TaSi₂ (P6₂22, no. 180), vacancy-mediated platinum diffusion, Ta-site substitutional–vacancy pair, vacancy also on the Ta site | r²SCAN (remark: not checked against measurements) | impurity–vacancy binding energy (positive if attractive): 0.38 eV
HfN (Fm3̄m, no. 225), vacancy-mediated nickel diffusion, Hf-site substitutional–vacancy pair, vacancy also on the Hf site | r²SCAN (remark: not checked against measurements) | impurity–vacancy binding energy (positive if attractive): -0.03 eV
Ti₂CN (I4₁/amd, no. 141), vacancy-mediated copper diffusion, ordered-alloy cell, substitutional defect at Ti as a complex with a Ti monovacancy | optB86b-vdW on r²SCAN geometries (remark: not checked against measurements) | impurity–vacancy binding energy (positive if attractive): -0.07 eV
CoSi₂ (Fm3̄m, no. 225), vacancy-mediated copper diffusion, Co-site substitutional–vacancy pair, vacancy also on the Co site | PBEsol on r²SCAN geometries (remark: not checked against measurements) | impurity–vacancy binding energy (positive if attractive): -0.02 eV
NiSi (Pnma), Au migration by the vacancy mechanism, on Si's site, paired with a vacancy of Si, axes b < a < c | r²SCAN (remark: not checked against measurements) | impurity–vacancy binding energy (positive if attractive): -0.10 eV
V₂N (P3̄1m, no. 162), vacancy-mediated ruthenium diffusion, replacing vanadium, with a vanadium-site vacancy as its partner | r²SCAN (remark: not checked against measurements) | impurity–vacancy binding energy (positive if attractive): 0.41 eV
NiAl (Pm3̄m, no. 221), vacancy-mediated magnesium diffusion, Ni-site substitutional–vacancy pair, vacancy also on the Ni site | RPBE on r²SCAN geometries (remark: not checked against measurements) | impurity–vacancy binding energy (positive if attractive): 0.09 eV
WSi₂ (I4/mmm, no. 139), vacancy-mediated gold diffusion, Si-site substitutional–vacancy pair, vacancy also on the Si site | optB86b-vdW on r²SCAN geometries (remark: not checked against measurements; may not be converged with the cell's size) | impurity–vacancy binding energy (positive if attractive): -0.19 eV
RuAl (Pm3̄m, no. 221), vacancy-mediated zinc diffusion, Ru-site substitutional–vacancy pair, vacancy also on the Ru site | RPBE on r²SCAN geometries (remark: not checked against measurements) | impurity–vacancy binding energy (positive if attractive): 0.24 eV
ZrB₂ (P6/mmm, no. 191), vacancy-mediated aluminum diffusion, Zr-site substitutional–vacancy pair, vacancy also on the Zr site | PBEsol on r²SCAN geometries (remark: not checked against measurements; may not be converged with the cell's size) | impurity–vacancy binding energy (positive if attractive): 0.03 eV
Ti₂N (P4₂/mnm, no. 136), vacancy-mediated silver diffusion, Ti-site substitutional–vacancy pair, vacancy also on the Ti site | PBEsol on r²SCAN geometries (remark: not checked against measurements; the host rearranges differently round the pair and the lone vacancy) | impurity–vacancy binding energy (positive if attractive): 0.76 eV
Ta₂N (P3̄1m, no. 162), vacancy-mediated lithium diffusion, Ta-site substitutional–vacancy pair, vacancy also on the Ta site | optB86b-vdW on r²SCAN geometries (remark: not checked against measurements) | impurity–vacancy binding energy (positive if attractive): 0.24 eV